aluminum antimonide (AlSb) in F-43m, Ge substitutional on Al, charge +1, no free-carrier scattering, 1e20 defects/cm³; r2SCAN + T-matrix and Boltzmann transport (remark: this method missed its lab check on dopants that give free carriers; the defect's scattering is probably a little low); lattice thermal conductivity at 300 K (free paths limited by boundaries to 20 nm): 5.45 W/(m K); lattice thermal conductivity at 300 K (free paths limited by boundaries to 100 nm): 13.8 W/(m K); lattice thermal conductivity at 300 K (free paths limited by boundaries to 1000 nm): 28.4 W/(m K)
amorphous SiO2 surface bearing 4.1 OH groups per nm², reaction [C4H9O3P]H* + MoF6 → [C4H9O3P]MoF5* + HF at a full inhibitor layer of butylphosphonic acid (bound by BuPO3H2 + OH* → PC4H10O3* + H2O; 3.4 per nm²), less one molecule per cell,, 1.45 nm² cell, gas at 10 Pa; transition-state theory on HSE06-D3(BJ)//r2SCAN+rVV10 (remark: not checked against measurements; a higher saddle may lie on the way; from a constrained structure, not a true saddle; one patch of a glass that a learned potential made; the products lie above the transition state; the slab has a lower form; the top may be a constrained point on the way into the layer; with estimated vibrations); Arrhenius activation energy of the reaction from the adsorbed state (400 °C): 0.95 eV; log10 of the rate constant of the reaction from the adsorbed state in s⁻¹ (400 °C): 6.1; log10 of the reaction probability per collision (400 °C): -5.2
aluminum vacancy on the aluminum-terminated (100) face of RuAl in the CsCl structure, ideal cut, lowest-energy termination; DFT (r2SCAN) (remark: not checked against measurements; uses lower magnetic states in which it wasn't relaxed); Vineyard attempt frequency: 22 THz; magnitude of the saddle's imaginary frequency: 3.9 THz
wurtzite GaN co-doped with Mg (4.17% of cation sites) and Si (4.17% of cation sites), stress-free, one quasi-random Ga44Mg2Si2N48 cell, uniform polarization reversal through the layered hexagonal structure; DFT (LDA) (remark: the same calculation in r2SCAN+rVV10 missed its lab check; real films switch at far lower fields); intrinsic coercive field from the path's steepest slope (forward): 42.3 MV/cm; intrinsic coercive field from the path's steepest slope (backward): 42.7 MV/cm
asymmetric 12.7° tilt grain boundary about [110], (-6 6 7)/(-7 7 5) in bcc Mo; RPBE (remark: not checked against measurements); grain boundary energy: 1.25 J/m²
amorphous HfO2 with 6.7 OH per nm², reaction O-H* + HfCp2Me2 → O-Hf(C5H5)2Me* + CH4 (HfCp2Me2 = bis(cyclopentadienyl)dimethylhafnium) at a full inhibitor layer of acetylacetone (enol) (bound by Hacac + OH* → C5H7O2* + H2O; 3.3 per nm²), 1.19 nm² cell; HSE06-D3(BJ)//r2SCAN+rVV10 (remark: not checked against measurements; a surface atom is drawn up, over an unknown barrier; one patch of a glass that a learned potential made); reaction energy (from the separated reactants to the separated products): -0.21 eV
gas-phase dissociative ionization e⁻ + Hmmp → CH3OCHC(CH3)2OH⁺ + H + 2 e⁻, parent molecule: 1-methoxy-2-methyl-2-propanol; B2GP-PLYP-D3(BJ)//ωB97X-D3(BJ) (remark: this method's mean absolute error is over its lab check's limit); thermochemical threshold energy at 0 K: 10.27 eV
cyclo[C(CH2CH3)(SiCl)CHCHCHCH]* on Ni/Si-terminated NiSi(111); rev-vdW-DF2 (remark: this method missed its lab check; the surface itself rearranges; some starts fell apart, so it may be short-lived); formation energy (against CH4(g), SiH4(g), HCl(g) and H2(g)): 4.17 eV
TiN(111), with a full layer of O in the places of the next N, and H on one O in three, F atom (bonded to B; accepting an H bond from O; one of 3 alike) of intact adsorbed BF3, coverage 1.08 per nm²; r2SCAN ΔSCF on r2SCAN+rVV10 geometries (remark: not checked against measurements; an idealized termination); core-level F 1s binding-energy shift (relative to F bonded to B in gaseous BF3, after adding the adsorbate-free surface's work function): -5.10 eV; initial-state part of the F 1s shift (relative to F bonded to B in gaseous BF3, after adding the adsorbate-free surface's work function): -2.67 eV; final-state (screening) part of the F 1s shift (relative to F bonded to B in gaseous BF3, after adding the adsorbate-free surface's work function): -2.43 eV
InP (F-43m) with 6.25% of the In atoms replaced by Cd (1.2×10²¹ cm⁻³), periodic array of neutral dopants, at the undoped r2SCAN+rVV10 lattice, no spin-orbit coupling; DFT (r2SCAN) (remark: the same calculation in HSE06 missed its lab check); calculated change in the band gap (undoped host with as many holes in jellium): 0.024 eV; rise of the absorption edge (undoped host with as many holes in jellium): 0.541 eV; optical effective mass (undoped host with as many holes in jellium): 0.547 m_e; unscreened plasma energy (undoped host with as many holes in jellium): 1.76 eV
Al2O3(0001) (α phase, clean surface), C atom (bonded to H, O and 2 C) of intact adsorbed iPrOH, coverage 0.73 per nm²; PBEsol ΔSCF on r2SCAN+rVV10 geometries; core-level C 1s binding energy (from the vacuum level of the adsorbate-free surface, calibrated to one measured line): 292.75 eV
HfO2 with the monoclinic P21/c structure, Ba acceptors on 6.25% of the cation sublattice, O-site vacancies (3.12%) providing charge compensation, stress-free, one quasi-random Hf30Ba2O62 cell; DFT-PBEsol (remark: not checked against measurements); mean optical permittivity: 4.88
underdense amorphous InGaZnO4 of density 5.53 g/cm³, O atom (bonded to 1 In and 2 Ga; 2.57 Å from the defect) at an O vacancy holding one H (charge -1; as H on metal; the missing O was bonded to 1 In, 2 Ga and 1 Zn; nearest metals Ga at 1.8 Å, In at 2.5 Å, Ga at 2.5 Å, Zn at 2.7 Å and Zn at 2.9 Å); HSE06 on r2SCAN geometries (remark: such values missed their lab check; a learned potential made the glass; it may ionize in a larger cell; metals trap two of the electrons, and in HSE06 such forms are almost never as stable as charge +1; includes a lasting rearrangement of the glass); quadrupole coupling C_Q of ¹⁷O: 6.09 MHz
2×1-reconstructed Si(100) slab with both atoms of every dimer singly H-terminated, Cl atom (bonded to Si of the surface) of reacted PCl3 (split into Cl2P (on Si) and Cl (on Si)), coverage 0.85 per nm²; PBEsol ΔSCF on r2SCAN+rVV10 geometries (remark: not checked against measurements; other products may be lower); core-level Cl 2p3/2 binding-energy shift (relative to Cl bonded to P in gaseous PCl3): -2.48 eV
the gas-phase dissociation CF3CHFCHF2 → CHF2CHF + CF3, parent molecule: 1,1,1,2,3,3-hexafluoropropane; B2GP-PLYP-D3(BJ)//ωB97X-D3(BJ) (remark: not checked against measurements); bond dissociation energy at 0 K: 3.90 eV
the aqueous cleavage of the Ge-Si bond of Ge(SiH3)(OH)2-SiH3 (a cluster model of SiGe) by F⁻, 6 further explicit waters, etchant at 1 mol/L, an alternative to the lowest path found, associative path; PBE0-D3(BJ)/SMD//B3LYP-D4 (remark: this method missed its lab check; rough, as a constrained structure stands in for a saddle; ωB97M-V's barriers for Ge and SiGe are far above those from measured etch rates); Gibbs energy barrier at 25 °C (largest rise from the reactants or any minimum reached first): 123.9 kJ/mol